Crystal  Symmetry  Case  Theory  Volume [A^3/atom]
AuAg9InSn  P4mm  -  DFT-PBEsol  17.5
GeSiAs2Cl2  C2  +0.75% biaxial strain in the (001) plane  PBE+D3(BJ)  29.5
Si2GeP4  #11  -  MACE-MPA-0 (machine-learned potential)  21.9
Cu2CdSiO4  #164  -  SevenNet-l3i5 (machine-learned potential)  12.2